{"formula": "PdIn2", "sg": "I4/mcm, no. 140", "xc": "r2SCAN meta-GGA", "unscreened plasma energy of free electrons [eV]": 6.65, "least unscreened plasma energy over polarisations [eV]": 5.82, "lowest plasmon [eV]": 12.26, "plasmonic quality −ε1/ε2 at 633 nm": 1.2, "sunlight absorbed by an opaque piece [%]": 26, "daylight through a 10 nm film [%]": 32}
{"formula": "Ba2Pd6AuB", "sg": "R-3m, no. 166", "xc": "r2SCAN meta-GGA", "unscreened plasma energy of free electrons [eV]": 2.69, "sunlight absorbed by an opaque piece [%]": 46, "daylight through a 10 nm film [%]": 26, "width of hyperbolic range [eV]": 0.00, "mean interband ε2 from 800 to 2500 nm": 29}
{"formula": "Zr2ZnIn", "sg": "P4/mmm, no. 123", "xc": "r2SCAN meta-GGA", "unscreened plasma energy of free electrons [eV]": 3.67, "least unscreened plasma energy over polarisations [eV]": 2.63, "lowest plasmon [eV]": 14.49, "sunlight absorbed by an opaque piece [%]": 45, "daylight through a 10 nm film [%]": 28, "width of hyperbolic range [eV]": 0.00}
{"formula": "YVB4", "sg": "P6/mmm, no. 191", "xc": "r2SCAN meta-GGA", "unscreened plasma energy of free electrons [eV]": 4.00, "least unscreened plasma energy over polarisations [eV]": 2.80, "lowest plasmon [eV]": 20.36, "sunlight absorbed by an opaque piece [%]": 44, "daylight through a 10 nm film [%]": 23, "width of hyperbolic range [eV]": 0.00}
{"formula": "LaPdAu4", "sg": "F-43m, no. 216", "xc": "r2SCAN meta-GGA", "unscreened plasma energy of free electrons [eV]": 4.33, "lowest plasmon [eV]": 9.72, "plasmonic quality −ε1/ε2 at 633 nm": 0.28, "sunlight absorbed by an opaque piece [%]": 41, "daylight through a 10 nm film [%]": 29, "mean interband ε2 from 800 to 2500 nm": 32}
{"formula": "Hf2Ni3Si4", "sg": "Cmce, no. 64", "xc": "r2SCAN meta-GGA", "unscreened plasma energy of free electrons [eV]": 3.19, "least unscreened plasma energy over polarisations [eV]": 2.41, "lowest plasmon [eV]": 20.20, "sunlight absorbed by an opaque piece [%]": 47, "daylight through a 10 nm film [%]": 26, "width of hyperbolic range [eV]": 0.00}
{"formula": "BaMgPt", "sg": "Pnma", "xc": "r2SCAN meta-GGA", "unscreened plasma energy of free electrons [eV]": 3.16, "least unscreened plasma energy over polarisations [eV]": 2.90, "lowest plasmon [eV]": 7.11, "plasmonic quality −ε1/ε2 at 633 nm": 0.53, "sunlight absorbed by an opaque piece [%]": 43, "daylight through a 10 nm film [%]": 43}
{"formula": "Cu2Au4AlSb", "sg": "R-3m", "xc": "r2SCAN meta-GGA", "unscreened plasma energy of free electrons [eV]": 6.51, "least unscreened plasma energy over polarisations [eV]": 6.40, "lowest plasmon [eV]": 11.82, "plasmonic quality −ε1/ε2 at 633 nm": 1.2, "sunlight absorbed by an opaque piece [%]": 25, "daylight through a 10 nm film [%]": 28}
{"formula": "Sr5Ga9", "sg": "R-3m, no. 166", "xc": "r2SCAN meta-GGA", "unscreened plasma energy of free electrons [eV]": 3.42, "least unscreened plasma energy over polarisations [eV]": 1.44, "lowest plasmon [eV]": 12.23, "plasmonic quality −ε1/ε2 at 633 nm": 0.10, "sunlight absorbed by an opaque piece [%]": 39, "daylight through a 10 nm film [%]": 21}
{"formula": "Y2TiPt2In3", "sg": "Amm2, no. 38", "xc": "r2SCAN meta-GGA", "unscreened plasma energy of free electrons [eV]": 3.61, "least unscreened plasma energy over polarisations [eV]": 2.55, "lowest plasmon [eV]": 12.83, "plasmonic quality −ε1/ε2 at 633 nm": 0.15, "sunlight absorbed by an opaque piece [%]": 39, "daylight through a 10 nm film [%]": 19}
{"formula": "PdTi2S4", "sg": "C2/m, no. 12", "xc": "r2SCAN meta-GGA", "unscreened plasma energy of free electrons [eV]": 2.01, "least unscreened plasma energy over polarisations [eV]": 1.63, "lowest plasmon [eV]": 20.58, "sunlight absorbed by an opaque piece [%]": 54, "daylight through a 10 nm film [%]": 40, "width of hyperbolic range [eV]": 0.00}
{"formula": "ThSi2-type YSi2", "sg": "I41/amd", "xc": "r2SCAN meta-GGA", "unscreened plasma energy of free electrons [eV]": 5.61, "least unscreened plasma energy over polarisations [eV]": 5.19, "lowest plasmon [eV]": 15.90, "plasmonic quality −ε1/ε2 at 633 nm": 0.57, "sunlight absorbed by an opaque piece [%]": 32, "daylight through a 10 nm film [%]": 22}